First-principles data

Task: estimate the DFT (LDA) result for the In2AlPSb2(100) surface (space group I-4m2) (4.4 Å film).
Answer: IP 5.04 eV

Q: What does PBEsol+D3 give for a nanosheet of Ag2TeI6 (space group P-31m) (2 layers)?
A: The IP is 5.59 eV.

Task: estimate the HSEsol result for a nanosheet of ordered WSe0.5Te1.5 (space group Cm) (2 layers) (remark: doubtful).
Answer: IP 4.75 eV

Q: What does DFT-HSE06 give for a neutral vacant Se site (site 3 of 3) in a sheet of ordered Hf0.75Ti0.25S1.25Se0.75 (36-atom cell) (remark: doubtful: a missing or small moment may come from starting with too little spin, or none)?
A: The IP is 5.13 eV.

Q: What does HISS give for the (11-20) surface of CaMg2PBi (space group P3m1) (6.7 Å film)?
A: The IP is 4.80 eV.

Q: What does HISS give for the YAgS2(11-20) surface (space group P3m1) (4.0 Å film)?
A: The IP is 6.53 eV.

Q: What does r2SCAN+D3(BJ)-ATM give for the NaAlSe2(100) surface (space group I4/mcm) (3.8 Å film)?
A: The IP is 6.20 eV.

Task: estimate the vdW-DF2 result for a neutral vacant Se site (site 3 of 3) in a sheet of ordered In0.5Ga0.5Se0.75Te0.25 (32-atom cell) (remark: doubtful).
Answer: IP 5.78 eV

Task: estimate the DFT-r2SCAN result for a neutral Pd antisite on the Se site (3-fold site) in a sheet of Pd2Se3 (20-atom cell).
Answer: IP 4.95 eV

Q: What does DFT-r2SCAN give for the lithium gallium oxide(110) surface (space group I-42d) (9.5 Å film)?
A: The IP is 6.50 eV.

Q: What does DFT (LDA) give for the ordered PbSe0.5Te0.5(010) surface (space group Pmn21) (12.6 Å film) (remark: doubtful: the cell's symmetry or starting geometry may have kept it from a lower structure)?
A: The IP is 4.71 eV.

Task: estimate the DFT (LDA) result for a (100) surface slab of strontium trisulfide (about 13 Å thick).
Answer: IP 5.46 eV